Simulation summary

gaseous VHEt3, name: triethylhydridovanadium
functional: ωB97M-V without VV10//ωB97X-D3(BJ)
dipole moment μ: 1.25 D